{"compound": "CrWO4", "space_group": "Cmmm", "method": "DFT (r2SCAN)", "maximum local magnetic moment [Bohr magnetons]": 2.36, "μ_0M [T]": 0.00, "energy advantage of parallel spin alignment over the best alternative arrangement [meV per magnetic atom]": -40}
{"compound": "Sr₈Mn₃N₈", "space_group": "C2/m", "method": "DFT (r2SCAN)", "maximum local magnetic moment [Bohr magnetons]": 3.16, "μ_0M [T]": 0.03, "abs((N_↑ − N_↓)/(N_↑ + N_↓)) at E_F [%]": 90, "energy advantage of parallel spin alignment over the best alternative arrangement [meV per magnetic atom]": -13}
{"compound": "Co₆Al₅Ge", "space_group": "Cmmm", "method": "DFT (r2SCAN)", "maximum local magnetic moment [Bohr magnetons]": 0.71, "μ_0M [T]": 0.00, "abs((N_↑ − N_↓)/(N_↑ + N_↓)) at E_F [%]": 0.00, "energy advantage of parallel spin alignment over the best alternative arrangement [meV per magnetic atom]": -26}
{"compound": "Nb₂Cu₃Ga", "space_group": "P6₃/mmc", "method": "DFT (r2SCAN)", "remark": "the magnetic order is undecided", "maximum local magnetic moment [Bohr magnetons]": 0.52, "μ_0M [T]": 0.18, "abs((N_↑ − N_↓)/(N_↑ + N_↓)) at E_F [%]": 49, "energy advantage of parallel spin alignment over the best alternative arrangement [meV per magnetic atom]": 3}